| crystal | case | method | remark | energy of molecular adsorption, with negative values meaning bound [eV] |
|---|---|---|---|---|
| amorphous SiO2 with 4.1 OH per nm² | tetrakis(dimethylamido)hafnium adsorbed on a full inhibitor layer of acetic acid (bound by AcOH + OH* → C2H3O2* + H2O; 3.4 per nm²), less one molecule per cell,, 1.45 nm² cell | rev-vdW-DF2//r2SCAN+rVV10 | not checked against measurements; one patch of a glass that a learned potential made; the slab has a lower form | -0.78 |